Simulation summary

Si at the coincidence interface of Ru(0001) with Al-terminated α-Al2O3(0001) (most stable site, solute coverage 1 atom per 0.76 nm², 3:1 coincidence cell, 30° rotation, Al2O3 strained -1.6% and -1.6%) was studied in r²SCAN (remark: an idealized interface, with no sites tried inside the Al2O3), where its distance from the Si solute to the nearest Ru atom equals 2.48 Å, its distance from the Si solute to the nearest O atom equals 2.66 Å, its distance from the Si solute to the nearest Al atom equals 2.67 Å, its q_Bader of the Si solute equals 0.33 e and its atomic volume of the Si solute (Voronoi) equals 13.4 Å3.

Within r²SCAN, Si substituting for Al at the coincidence interface of RuAl(110) with Ti-terminated TiN(111) (most stable site, one solute atom per 1.64 nm², matched at 13:21 surface cells, rotated by 11.3°, TiN strained by 1.7% and -1.2%) (remark: an idealized interface, with no sites tried inside the TiN) is found to have a distance from the Si solute to the nearest Ru atom of 2.35 Å, a distance from the Si solute to the nearest Ti atom of 2.58 Å, a distance from the Si solute to the nearest Al atom of 2.81 Å, a q_Bader of the Si solute of 0.36 e, an on-site moment of the Si solute by Hirshfeld population analysis of 0.00 μ_B and an atomic volume of the Si solute (Voronoi) of 12.7 Å3.

Si→Al substitution (Si in place of Al) at the Σ3 (111)[1-10] symmetric tilt GB in CsCl-structure RuAl (preferred segregation site, areal solute density 1/0.62 nm⁻²) was studied in r²SCAN, where its distance from the Si solute to the nearest Ru atom equals 2.40 Å, its distance from the Si solute to the nearest Al atom equals 2.99 Å, its q_Bader of the Si solute equals 0.64 e and its atomic volume of the Si solute (Voronoi) equals 13.8 Å3.

Si at the (11-24)[1-100] symmetric tilt grain boundary in hcp Ru (most stable site, one solute atom per 0.65 nm²) was studied in r²SCAN, where its distance from the Si solute to the nearest Ru atom equals 2.27 Å, its q_Bader of the Si solute equals 0.99 e and its atomic volume of the Si solute (Voronoi) equals 11.4 Å3.

Within r²SCAN, Si at the Ru(0001)/TiN(111) coincidence interface with Ti-terminated TiN (most stable site, solute coverage 1 atom per 1.01 nm², 16:13 coincidence cell, 13.9° rotation, TiN strained 0.3% and 0.3%) (remark: an idealized interface, with no sites tried inside the TiN) is found to have a distance from the Si solute to the nearest Ru atom of 2.43 Å, a distance from the Si solute to the nearest Ti atom of 2.55 Å, a q_Bader of the Si solute of 0.12 e, an on-site moment of the Si solute by Hirshfeld population analysis of 0.00 μ_B and an atomic volume of the Si solute (Voronoi) of 13.6 Å3.